PBEsol run on hydroxylated MgO(111), bridging OH density 13.1/nm², band of the symmetric Hf-N stretch of N bonded to two C and Hf (one mode per cell) at the reacting site after the step O-H* + Hf(NMe2)4 → O-Hf(NMe2)3* + HNMe2, 0.9 nm² supercell (remark: not checked against measurements; the product may have lower forms; less sure, as it couples to atoms that were held) finished: infrared band strength per cell for out-of-plane polarisation = 6.1 km/mol
r²SCAN+rVV10 run on (101)-oriented alpha-cristobalite SiO2 with 4.9 Q3 Si-OH surface sites per nm², band of the O-H stretch of weakly hydrogen-bonded OH bonded to Si (the higher in wavenumber of 2 such; 3 modes per cell) at the reacting site before the step O-H* + HfCp2Cl2 → O-Hf(C5H5)2Cl* + HCl, 1.6 nm² supercell (remark: not checked against measurements) finished: infrared band strength per cell for out-of-plane polarisation = 11 km/mol
rev-vdW-DF2 run on bare Mo(110), band of the up-and-down vibration of H bonded to three Mo (mixed with the in-plane vibration of H bonded to three Mo; 2 modes per cell) at the reacting site after the step H2 → H* + H* (H2 dissociates at a bond to H), 1.1 nm² cell (remark: not checked against measurements; the product may have lower forms) finished: infrared band strength per cell for out-of-plane polarisation = 0.8 km/mol
PBEsol run on Si(001)-2×1 with the top layer replaced by Ge, clean elsewhere, band of the Ge-H stretch of GeH bonded to Ge and two Si (one mode per cell) at the reacting site after the step SiH2* → SiH* + H* (bridging neighbouring atoms of two dimers in one row (Ge and Ge)), 2.4 nm² supercell (remark: not checked against measurements; the product may have lower forms) finished: infrared band strength per cell for out-of-plane polarisation = 14 km/mol